ordered RbMg0.5Cd0.5F3 (space group Fm-3m, cubic), +2% biaxial strain in the (001) plane | r2SCAN | ΔE vs. the undeformed cell 4.549 meV atom⁻¹ | average in-plane normal stress (+ tensile, − compressive) 2.683 GPa
TaMo2B2 (space group P4/mbm), +2.4% biaxial strain in the (001) plane, other dimensions held | r2SCAN (remark: doubtful) | ΔE vs. the undeformed cell 29.17 meV atom⁻¹
Ta2SnO6 (space group C2/m, monoclinic), -2.4% biaxial strain in the (001) plane, other dimensions held | MACE-MPA-0 (machine-learned potential) | ΔE vs. the undeformed cell 15.52 meV atom⁻¹ | average in-plane normal stress (+ tensile, − compressive) -7.173 GPa
In3Ga3PAs5 (space group R3), +1% uniaxial strain along [0001] | r2SCAN | ΔE vs. the undeformed cell 0.850 meV atom⁻¹ | uniaxial stress (tension positive) 1.208 GPa
ordered In0.75Al0.25Sb0.25P0.5As0.25 (space group Ima2, orthorhombic), +1% biaxial strain in the (001) plane | PBEsol | ΔE vs. the undeformed cell 1.296 meV atom⁻¹ | average in-plane normal stress (+ tensile, − compressive) 0.777 GPa
CdGa3 (space group Cmmm, orthorhombic), +2% uniaxial strain along [010] | SevenNet-0 (machine-learned potential) (remark: doubtful: it relaxed to a cell whose proportions differ from the given one's by over 8%) | ΔE vs. the undeformed cell 0.011 meV atom⁻¹ | uniaxial stress (tension positive) 0.005 GPa
ordered K0.5Na0.5SrCl3 (space group R3, rhombohedral), +2.25% uniaxial strain along [11-20], other dimensions held | PBEsol | ΔE vs. the undeformed cell 1.252 meV atom⁻¹ | uniaxial stress (tension positive) 0.748 GPa
ZrTaSTe3 (space group P3m1, trigonal), -1.5% biaxial strain in the (0001) plane | optB88-vdW (remark: doubtful) | ΔE vs. the undeformed cell 4.414 meV atom⁻¹
WMo2S2Te4 (space group P3m1, trigonal), +2% uniaxial strain along [11-20] | vdW-DF2 | ΔE vs. the undeformed cell 3.185 meV atom⁻¹ | uniaxial stress (tension positive) 1.960 GPa
TiTa3B4 (space group Pmm2), +2.4% uniaxial strain along [001], other dimensions held | PET-OMat-S (machine-learned potential) | ΔE vs. the undeformed cell 9.896 meV atom⁻¹ | uniaxial stress (tension positive) 11.19 GPa
Hg2Cd4S3Se3 (space group P3m1, trigonal), +0.8% biaxial strain in the (0001) plane | Stillinger-Weber (force field) | ΔE vs. the undeformed cell 1.222 meV atom⁻¹ | average in-plane normal stress (+ tensile, − compressive) 0.926 GPa
ordered LaCo2In0.5Ga1.5 (space group P-4m2, tetragonal), +1% uniaxial strain along [001] | MACE-MPA-0 (machine-learned potential) | ΔE vs. the undeformed cell 0.349 meV atom⁻¹ | uniaxial stress (tension positive) 0.595 GPa
UNi5 (space group F-43m, cubic), +3% biaxial strain in the (001) plane | GAM | ΔE vs. the undeformed cell 15.57 meV atom⁻¹ | average in-plane normal stress (+ tensile, − compressive) 6.517 GPa
LaTaN2O (space group Fmmm, orthorhombic), +1.5% uniaxial strain along [100] | SevenNet-l3i5 (machine-learned potential) | ΔE vs. the undeformed cell 2.645 meV atom⁻¹ | uniaxial stress (tension positive) 4.216 GPa
Pt7Pb (space group Fm-3m, cubic), +2% biaxial strain in the (110) plane, other dimensions held | EAM (force field) | ΔE vs. the undeformed cell 12.16 meV atom⁻¹ | average in-plane normal stress (+ tensile, − compressive) 5.420 GPa
In6AsP5 (space group P31m, trigonal), +1.5% shear strain between [11-20] and [1-100] | GFN1-xTB (tight binding) | ΔE vs. the undeformed cell 0.415 meV atom⁻¹ | shearing stress (τ) 0.348 GPa